Mg14InBi [#187], Li_Mg center (next to 1 Bi, 1 In and 10 Mg), 1 in 42; DFT (PBEsol); ΔE_sub -0.32 eV
rock-salt TaC [Fm-3m], Cr substituting for Ta, 1 in 16; DFT (PBEsol); ΔE_sub 1.99 eV
TaMoS2Se2, N substituting for S (next to 2 Mo and 1 Ta) in a sheet, 1 in 12; DFT (PBEsol) (remark: doubtful: the cell isn't fully relaxed); ΔE_sub 1.56 eV
CsCrSe2 [#166], Cl_Se center, 1 in 14; r2SCAN meta-GGA; ΔE_sub -0.33 eV
Cu3Sn [#194], Hf_Cu center, 1 in 18; WC (remark: doubtful: it includes the strain energy of another functional's geometry); ΔE_sub 0.31 eV
Mg2InPN4 [#31], Ge_In center, 1 in 8; HSE06 hybrid DFT; ΔE_sub 1.27 eV
Sc2Ir3Rh3B4 [#10], Ru_Ir center (site 1 of 2), 1 in 6; r²SCAN+rVV10; ΔE_sub 0.01 eV
Hf3Zn3N [#227], S_N center, 1 in 4; r²SCAN+SOC (remark: doubtful: it includes the strain energy of another functional's geometry); ΔE_sub 1.54 eV
BeZnS2 [#33], Cu_Zn center, 1 in 8; r²SCAN+D3(BJ); ΔE_sub 2.05 eV
Pt5InGe [P4/mmm], Cu substituting for Pt (12-fold site), 1 in 20; HSE06 hybrid DFT; ΔE_sub -0.05 eV
In3BN4 [#215], Si_B center, 1 in 8; r²SCAN+SOC; ΔE_sub -2.16 eV
CuInBrI3 [#1], Cd_In center, 1 in 5; PET-OMat-S (machine-learned potential); ΔE_sub 0.37 eV
PtTiNb2S8 [#156], Zr_Nb center (site 2 of 2), 1 in 8; r²SCAN+D3(BJ); ΔE_sub -1.57 eV
wolframite indium orthotantalate [#13], Cu_Ta center, 1 in 4; HSE06 hybrid DFT; ΔE_sub 14.12 eV
MoPAs [#12], Te_P center, 1 in 12; DFT (PBEsol); ΔE_sub 1.79 eV
Cd3SeTe2 [#115], Sb_Te center (site 2 of 3), 1 in 8; r2SCAN meta-GGA; ΔE_sub 1.74 eV
Ba2PdCu3Sb4 [#21], Sn_Sb center (site 2 of 3), 1 in 12; r2SCAN meta-GGA (remark: doubtful); ΔE_sub 0.24 eV
BaSr2AlO4F [#140], Ca_Sr center, 1 in 8; r²SCAN+D3(BJ)-ATM; ΔE_sub -0.05 eV
ordered Mg0.25Zn0.75La [#47], Ca_La center (next to 6 La, 2 Mg and 6 Zn), 1 in 16; r2SCAN meta-GGA; ΔE_sub 0.16 eV
V2Te [#129], N_Te center, 1 in 8; r²SCAN+D3(BJ); ΔE_sub -1.50 eV
cadmium(II) sulfide (CdS) [#8], Se_S center (site 4 of 6), 1 in 24; HSE06 hybrid DFT (remark: doubtful: it includes the strain energy of another functional's geometry); ΔE_sub 0.03 eV
VW4CN4 [P3m1], F substituting for N (site 4 of 4), 1 in 16; r²SCAN+SOC (remark: doubtful: it includes the strain energy of another functional's geometry); ΔE_sub 1.32 eV
TiTa2NbC4 [#99], Sc_Ta center (site 1 of 2), 1 in 8; DFT-LDA (remark: doubtful: it includes the strain energy of another functional's geometry); ΔE_sub -0.53 eV
Mg2Pd8Zn [P4/mmm], Cd substituting for Pd (site 1 of 3), 1 in 32; PET-OMAD-S (machine-learned potential); ΔE_sub -0.60 eV
ordered In0.5Ga0.125Al0.375P [#8], Tl_Al center (site 2 of 2), 1 in 6; DFT (PBEsol); ΔE_sub 1.67 eV
RbLaTl2Br6 [#146], Ba_Rb center, 1 in 4; DFT (PBEsol); ΔE_sub 0.44 eV
TaNb2C2 [R-3m], Sc substituting for Nb, 1 in 14; HSE06 hybrid DFT; ΔE_sub -0.19 eV
Y3ScO6 [#148], Mn_Sc center (site 2 of 2), 1 in 4; DFT (PBEsol) (remark: doubtful: two programs disagree under PBEsol); ΔE_sub 6.19 eV
Ni3Si4 [#166], Al_Si center (6-fold site), 1 in 16; r²SCAN+rVV10; ΔE_sub -0.23 eV
ordered In0.5Ga0.5As0.75Sb0.25 [#42], Sn_Sb center, 1 in 4; DFT (PBEsol); ΔE_sub 0.82 eV
orpiment (diarsenic trisulfide) [#14], Br_S center (site 1 of 3), 1 in 24; DFT-LDA (remark: doubtful: it includes the strain energy of another functional's geometry); ΔE_sub 0.12 eV
VCoNi3Si7 [Amm2], Sb substituting for Si (site 3 of 5), 1 in 14; DFT (PBEsol); ΔE_sub 1.79 eV